Simulation summary

formula; symmetry; case; theory; remark; surface energy [J/m²]
Co5Ru11 (210); P4/mmm; -; r2SCAN meta-GGA; perhaps lowered by a distortion; 2.51
Hf3Co8Cu (10-17); R3m; -; r2SCAN meta-GGA; -; 2.50
Al10Ge2O19 (010); Cmc2_1; -; r2SCAN meta-GGA; perhaps lowered by a distortion; 1.46
TiNb3Sn2C2 (10-10); P3m1; -; r2SCAN meta-GGA; -; 1.67
Pd2SbPo (10-11); P-6m2; -; r²SCAN+rVV10; -; 0.70
Sr3PbNiO6 (10-11); R-3c; -; r2SCAN meta-GGA; may be polar; 1.04
Ti2ZnN (130); Cmcm; -; r2SCAN meta-GGA; -; 2.04
TiB12; Fm-3m; (110) surface; r²SCAN+rVV10; -; 2.50
MgNi2Sb (10-12); P6_3/mmc; NM calculation; r2SCAN meta-GGA; -; 1.23
Cu2CdGeTeS3 (010); Cm; -; r²SCAN+rVV10; -; 0.62
BiNi2InO6 (0001); R3; -; r2SCAN meta-GGA; -; 1.15
Ba11Sr4AgO16 (301); I4/mmm; -; r2SCAN meta-GGA; may be polar; 0.52
ScIrIn5 (101); P4/mmm; -; r2SCAN meta-GGA; -; 0.87
Ta2Al3 (111); C2/m; -; r2SCAN meta-GGA; -; 1.85
Ca2Pd3Ge (11-26); R-3m; -; r2SCAN meta-GGA; -; 1.07
BaCuScS3 (011); Cmcm; -; r²SCAN+rVV10; -; 0.73
Zn2Ti3O8 (0001); P6_3mc; -; r2SCAN meta-GGA; may be polar; 0.89
RbSnTe3; P-1; (010) surface; r²SCAN+rVV10; -; 0.17
Tb2Ir2Ga (11-1); C2/c; -; r2SCAN meta-GGA; -; 1.30
Ti2Ta3Mo4 (114); I4/mmm; -; r2SCAN meta-GGA; -; 2.72
U3Co2Si7 (100); Cmmm; -; r2SCAN meta-GGA; -; 1.57
ordered Hg0.2Cd0.8Te (211); I-4; -; r²SCAN+rVV10; -; 0.44
Zr6PtSn (201); Pm-3; -; r2SCAN meta-GGA; -; 1.83
LaGd2Ni9 (02-21); R-3m; -; r2SCAN meta-GGA; -; 1.70
Zr24W7ReN48; Cm; (021) surface; r2SCAN meta-GGA; -; 0.98
Sr4GaSb (100); Pnma; -; r²SCAN+rVV10; -; 0.65
PbMgO3; R-3; (0001) surface; r2SCAN meta-GGA; -; 1.08
Ti6ZnSb (312); Pm-3; -; DFT (PBEsol); -; 2.00
Cd7Al8SnSb8Te8; P1; (011) surface; r2SCAN meta-GGA; may be polar; 0.46
Cu2ZnTiSe4 (120); Pmn2_1; -; r2SCAN meta-GGA; -; 0.25
Rb2Pt(CN)4 (001); P2_1/c; -; r²SCAN+rVV10; -; 0.23
CaY2BeO5 (011); Pna2_1; -; r2SCAN meta-GGA; -; 1.47